First-principles data

ordered Cs0.5Na0.5NO3 in C2/c
functional: r²SCAN
mean Bader charge (Cs): 0.92 e
mean Bader charge (Na): 0.91 e
mean Bader charge (N): 0.89 e
mean Bader charge (O): -0.60 e